| formula | case | theory | remark | O 1s chemical shift in binding energy, referenced to the average of all O sites in the defect-free film [eV] |
|---|---|---|---|---|
| low-density amorphous structure of InGaZnO4 at 5.24 grams per cubic centimetre | O atom (neighbours Zn at 1.92 Å (which has 4 O), Zn at 2.01 Å (3 O), In at 2.07 Å (5 O), In at 2.42 Å (5 O)), quenched structure 1, no defects | r2SCAN ΔSCF | not checked against measurements; a learned potential made the glass | -0.40 |